Simulation summary

Tb3Cu3Sb4 in I-43d, interstitial Tb, in the growth that favours it most
functional: r2SCAN with HSE06 band edges
defect formation enthalpy with the Fermi energy at midgap: 5.78 eV

AgHg2AlS4 in I-42m, N on S's site, in the growth that favours it most
functional: r2SCAN with HSE06 band edges
remark: further charges may be stable
defect formation enthalpy with the Fermi energy at midgap: 3.44 eV

PbTeO3 in P41, N on O's site, site 4a at 0.06 0.88 0.95, in the growth that favours it most
functional: r2SCAN with HSE06 band edges
defect formation enthalpy with the Fermi energy at midgap: 3.21 eV

ordered AgAlSe₁.₅S₀.₅ in C2, F dopant on a S site, in the growth that favours it most
functional: r2SCAN with HSE06 band edges
defect formation enthalpy with the Fermi energy at midgap: 1.61 eV

scheelite SrWO4 in I41/a, interstitial W, in the growth that favours it most
functional: r2SCAN with HSE06 band edges
remark: further charges may be stable
defect formation enthalpy with the Fermi energy at midgap: 3.26 eV

SnMgAsP in I2₁2₁2₁, Mg vacancy, in the growth that favours it most
functional: r2SCAN+rVV10 with HSE06 band edges
defect formation enthalpy with the Fermi energy at midgap: 2.39 eV

ordered AlAs₀.₅P₀.₅ in P4̄m2, P-on-As antisite defect, in the growth that favours it most
functional: r2SCAN with HSE06 band edges
defect formation enthalpy with the Fermi energy at midgap: -0.03 eV

SrSnS3 in Pnma, interstitial H, in the growth that favours it most
functional: r2SCAN with HSE06 band edges
remark: further charges may be stable
defect formation enthalpy with the Fermi energy at midgap: 0.76 eV

MgSiO₃ perovskite, Cl dopant on an O site, site 4c at 0.47 0.25 0.6, in the growth that favours it most
functional: r2SCAN with HSE06 band edges
defect formation enthalpy with the Fermi energy at midgap: 4.06 eV

ZnAgAsO₄ in I4̄, Ag-on-Zn antisite defect, in equilibrium with the phases into which the crystal would decompose
functional: r2SCAN with HSE06 band edges
remark: further charges may be stable
defect formation enthalpy with the Fermi energy at midgap: 1.22 eV

InSiTe₃ in C2/m, I dopant on a Te site, site 4i at 0.25 0 0.26, in the growth that favours it most
functional: r2SCAN+rVV10 with HSE06 band edges
remark: further charges may be stable
defect formation enthalpy with the Fermi energy at midgap: 0.66 eV

ordered CdGeAs₁.₅P₀.₅ in C2, Cd vacancy, in the growth that favours it most
functional: r2SCAN+rVV10 with HSE06 band edges
remark: further charges may be stable
defect formation enthalpy with the Fermi energy at midgap: 1.53 eV